Compound; Symmetry; System; Theory; Remark; Result
orthorhombic PtAuCu2Zn4 intermetallic; #47; -; GGA-PBE; -; mean density of states in a window of roughly ±0.2 eV centred on EF 0.275 states/eV per atom
rhombohedral lithium bismuth niobium oxide Li2BiNbO6; #146; -; revPBE; -; electron effective mass m* 1.03 m0
monoclinic indium gallium aluminum arsenide In2GaAlAs4; #8; -; GGA-PBE; doubtful: the gap is so narrow that the bands may be crossed or inverted; calculated electronic band gap 0.0 eV
orthorhombic LaAu intermetallic; #63; -; PET-OMAD-S (machine-learned potential); doubtful: it relaxed to a cell whose proportions differ from the given one's by over 8%; atomic volume 27 Å3/atom
Hf3ZrS8; I-42m; -; GGA-PBE; -; direction-averaged hole mass mh (harmonic mean) 0.405 m0
zincblende boron phosphide; #216; ε_[110] = -2%, uniaxial; CHGNet 0.3.0 (machine-learned potential); -; lowest zone-center optical phonon frequency (negative if imaginary) 526.2 cm⁻¹
rhombohedral ScLaBiFeO6; #146; -; r2SCAN meta-GGA; not the ground state; largest atomic spin magnetic moment 3.856 Bohr magnetons
BiSbTe3; -; atomically thin sheet; WC; without LO-TO splitting; highest phonon wavenumber at q = 0 (without LO–TO splitting) 175 cm⁻¹